| Crystal | Symmetry | Case | Functional | Result |
|---|---|---|---|---|
| θ-TaN | P-6m2 | +3.6% uniaxial strain along [0001] | PBE | density of states within about 0.2 eV of the Fermi energy 0.034 states/eV per atom; elastic strain energy 31.34 meV/atom; uniaxial stress σ (positive in tension) 24.99 GPa |
| NiAs-type AuSn | - | +1% [1-100] uniaxial strain | PBE | density of states within about 0.2 eV of the Fermi energy 0.333 states/eV per atom; average electron speed at the Fermi level 11.29 10⁵ m/s; elastic strain energy 0.083 meV/atom; uniaxial stress σ (positive in tension) 0.213 GPa |